Calculated properties

compound  symmetry  functional  calculated VBM–CBM gap [eV]  experiment
orthorhombic tridymite (silica)  C2221, orthorhombic  PBEsol+D3(BJ)  5.81  SiO2 (phase not stated): band gap = 9.0 eV (indirect)